At the HISS level, a vacancy of O next to a vacancy of Zr in HfZrO4 in Pc (on the O site with 1 Hf + 2 Zr neighbours at a mean 2.11 Å, net spin 0 μB at charge -2 and 1 μB at charge -3) (remark: such values missed their lab check) shows a lattice relaxation energy in charge state -2, starting from the relaxed structure of charge state -3 of 1.30 eV, a Huang-Rhys parameter for charge state -2, from the relaxed geometry of charge state -3 of 38, an effective vibrational energy ħΩ of the charge -2 state along the -2/-3 configuration coordinate of 29 meV, a lattice relaxation energy in charge state -3, starting from the relaxed structure of charge state -2 of 1.17 eV, a Huang-Rhys parameter for charge state -3, from the relaxed geometry of charge state -2 of 34 and an effective vibrational energy ħΩ of the charge -3 state along the -2/-3 configuration coordinate of 29 meV.

At the DFT-r2SCAN level, CdS in P63mc (wurtzite structure, in tension along [2-1-10], other stresses relaxed) shows a transverse strain ε⊥ orthogonal to [0001] and the load under an applied tensile strain of 20% of -13.6 %, a transverse strain ε⊥ orthogonal to [0001] and the load under an applied tensile strain of 20.6% of -14.3 % and a transverse strain ε⊥ orthogonal to [0001] and the load under an applied tensile strain of 21.2% of -15.6 %.